{"formula": "+2 charge state of the peroxide created when holes self-trap in an amorphous InGaZnO4 model cooled at 3 K/ps", "case": "within a few Å of an O atom contributing to the VBM, initially fourfold coordinated by Ga (1.82 Å) and Zn (1.98, 2.02, 2.11 Å)", "xc": "r2SCAN meta-GGA", "remark": "a learned potential made the glass; not checked against measurements, and a related check on crystals missed; one site in one model", "charge-state transition level (2+/0) under the CBM [eV]": 1.41, "charge-state transition level (2+/0) referenced to the VBM [eV]": 0.02}